Calculated properties

We ran vdW-DF-cx on the (010) surface of Hf3NbCN2 (Imm2) (4.5 Å film) (remark: doubtful: it includes the strain energy of another functional's geometry) and found that its surface energy is 1.98 J m⁻².
We ran GGA-PBEsol on Bi₃Te₂Se₂ (110) (C2/m) (8.3 Å film) and found that its surface energy is 0.32 J m⁻².
We ran r²SCAN on a neutral vacant tantalum site (next to 5 Si, 6 Ta and 4 Ti) in Ta₅Ti₅Si₆ (Amm2) (32-atom cell) and found that its mean radial displacement of the defect's first coordination shell (positive outward) is -0.013 Å and its maximum host-atom displacement is 0.145 Å.
We ran rVV10 on ReVMo₂S₈ (Imm2) and found that its volume per atom is 18.2 A^3/atom.
When MnRbCs₂O₄ (100) (Imm2) (15.7 Å film) is calculated with GAM, the total magnetic moment per atom is 0.25 μB/atom.
When vanadium at the zinc position in ilmenite-type zinc metatitanate (R3̄) (12.5% V) is calculated with r²SCAN50, the calculated energy gap between occupied and unoccupied states is 5.811 eV, the net spin magnetic moment per cell is 3 Bohr magnetons and the largest on-site spin moment is 2.445 Bohr magnetons.
We ran HSE on CaB₂GeO₆ (R3̄) and found that its calculated largest eigenvalue gap in the neighborhood of the Fermi level is 6.725 eV and its calculated energy gap between occupied and unoccupied states is 6.725 eV.
We ran GGA-PBEsol on ruthenium at the palladium position in FeSi-type AlPd (1 in 16) and found that its ΔE_sub is 1.08 eV.